First-principles data

At the GGA-PBE level, a (11-20) film of TaC (about 8 Å thick, with W for the outermost Ta) shows a ⟨dNN⟩ of 2.130 Å, a vertical distance between the top and bottom atoms of 5.689 Å and a minimum distance d_min from a substitution site to any atom in the rest of the slab of 2.009 Å.

According to GGA-PBEsol, a (001)-oriented surface of δ-TiN (16.8 Å film) has a ⟨dNN⟩ of 2.072 Å, a vertical distance between the film's topmost and bottommost nuclei of 14.84 Å and a shortest nearest-neighbor distance of 1.982 Å.

According to r²SCAN, a (101)-oriented surface of Zr2Ir (space group #140) (4.3 Å film) has a ⟨dNN⟩ of 2.593 Å, a vertical distance between the film's topmost and bottommost nuclei of 2.670 Å and a shortest nearest-neighbor distance of 2.527 Å.

According to GGA-PBEsol, a (001)-oriented surface of Mn2ZnS3 (space group #71) (16.0 Å film) (remark: not the ground state) has a ⟨dNN⟩ of 2.417 Å, a vertical distance between the film's topmost and bottommost nuclei of 14.45 Å and a shortest nearest-neighbor distance of 2.340 Å.

According to GGA-PBE, a (110)-oriented surface of Heusler MnNi2Ge (8.2 Å film) has a ⟨dNN⟩ of 2.471 Å, a vertical distance between the film's topmost and bottommost nuclei of 6.442 Å and a shortest nearest-neighbor distance of 2.429 Å.

According to GGA-PBE, a (110)-oriented surface of LuAu2In (space group #225) (7.4 Å film) has a ⟨dNN⟩ of 2.978 Å, a vertical distance between the film's topmost and bottommost nuclei of 5.376 Å and a shortest nearest-neighbor distance of 2.938 Å.

According to r²SCAN, a (010)-oriented surface of La3LuO6 (space group #8) (7.7 Å film) has a ⟨dNN⟩ of 2.237 Å, a vertical distance between the film's topmost and bottommost nuclei of 6.282 Å and a shortest nearest-neighbor distance of 2.091 Å.

According to GGA-PBE, a (001)-oriented surface of FeB-type HfSi (7.9 Å film) has a ⟨dNN⟩ of 2.555 Å, a vertical distance between the film's topmost and bottommost nuclei of 6.826 Å and a shortest nearest-neighbor distance of 2.424 Å.

At the LDA level, the (100) surface of HfO2 (space group P42/nmc) (3.5 Å film) shows a ⟨dNN⟩ of 1.968 Å, a vertical distance between the film's topmost and bottommost nuclei of 1.869 Å and a shortest nearest-neighbor distance of 1.968 Å.

According to GGA-PBE, a sheet of Pb2Pt2S3Se5 has a ⟨dNN⟩ of 2.542 Å, a vertical distance between the top and bottom atoms of 3.471 Å, a unit-cell edge length a of 3.809 Å, a b-axis lattice constant of 13.21 Å and a Pb–neighbour distance averaged over the 6 closest atoms of 2.787 Å.

At the GGA-PBE level, a (010)-oriented surface of orthorhombic Mo2C (9.1 Å film) shows a ⟨dNN⟩ of 2.080 Å, a vertical distance between the film's topmost and bottommost nuclei of 7.655 Å and a shortest nearest-neighbor distance of 2.031 Å.

At the r²SCAN level, a (11-20)-oriented surface of InGa3As2Sb2 (space group #156) (8.6 Å film) shows a ⟨dNN⟩ of 2.518 Å, a vertical distance between the film's topmost and bottommost nuclei of 7.657 Å and a shortest nearest-neighbor distance of 2.404 Å.

According to GGA-PBEsol, a (11-20)-oriented surface of CoPd (space group #166) (9.2 Å film) has a ⟨dNN⟩ of 2.480 Å, a vertical distance between the film's topmost and bottommost nuclei of 7.990 Å and a shortest nearest-neighbor distance of 2.332 Å.

According to GGA-PBE, a (100)-oriented surface of GaAl4P3As2 (space group #44) (7.9 Å film) has a ⟨dNN⟩ of 2.373 Å, a vertical distance between the film's topmost and bottommost nuclei of 6.614 Å and a shortest nearest-neighbor distance of 2.335 Å.

According to LDA, a (110)-oriented surface of ordered Hf0.5Ti0.5N (space group #123) (6.5 Å film) has a ⟨dNN⟩ of 2.107 Å, a vertical distance between the film's topmost and bottommost nuclei of 4.490 Å and a shortest nearest-neighbor distance of 1.984 Å.

According to GGA-PBEsol, a (11-20)-oriented surface of Mo2Co2NiSi4 (space group #156) (7.5 Å film) has a ⟨dNN⟩ of 2.293 Å, a vertical distance between the film's topmost and bottommost nuclei of 5.880 Å and a shortest nearest-neighbor distance of 2.240 Å.

According to GGA-PBEsol, the (110) surface of zinc-blende InP (space group F-43m) (22.8 Å film) has a ⟨dNN⟩ of 2.534 Å, a vertical distance between the film's topmost and bottommost nuclei of 21.25 Å and a shortest nearest-neighbor distance of 2.510 Å.

According to GGA-PBE, the (11-20) surface of Pb2SSe (space group R-3m) (6.5 Å film) has a ⟨dNN⟩ of 2.937 Å, a vertical distance between the film's topmost and bottommost nuclei of 4.313 Å and a shortest nearest-neighbor distance of 2.890 Å.

According to GGA-PBEsol, a (110)-oriented surface of ordered Mg0.8Zn0.2O (space group #12) (8.5 Å film) has a ⟨dNN⟩ of 1.972 Å, a vertical distance between the film's topmost and bottommost nuclei of 7.892 Å and a shortest nearest-neighbor distance of 1.857 Å.

At the rev-vdW-DF2 level, a sheet of alpha-GeSe (space group #62) (1 layer) shows a ⟨dNN⟩ of 2.544 Å, a vertical distance between the top and bottom atoms of 2.586 Å, a unit-cell edge length a of 3.953 Å and a b-axis lattice constant of 4.257 Å.

According to GGA-PBEsol, a (100)-oriented surface of PdAg2 (space group #12) (4.2 Å film) has a ⟨dNN⟩ of 2.711 Å, a vertical distance between the film's topmost and bottommost nuclei of 2.849 Å and a shortest nearest-neighbor distance of 2.693 Å.

At the GGA-PBE level, a (010)-oriented surface of cotunnite-type BaF2 (6.2 Å film) shows a ⟨dNN⟩ of 2.556 Å, a vertical distance between the film's topmost and bottommost nuclei of 5.039 Å and a shortest nearest-neighbor distance of 2.518 Å.

At the PBE+D3(BJ) level, a sheet of BiSbS3 (space group R3m) (3 layers) shows a ⟨dNN⟩ of 2.735 Å, a vertical distance between the top and bottom atoms of 24.89 Å and a mean layer spacing of 9.163 Å.

According to r²SCAN, a (0001)-oriented surface of C40 NbSi2 (8.8 Å film) has a ⟨dNN⟩ of 2.568 Å, a vertical distance between the film's topmost and bottommost nuclei of 6.603 Å and a shortest nearest-neighbor distance of 2.546 Å.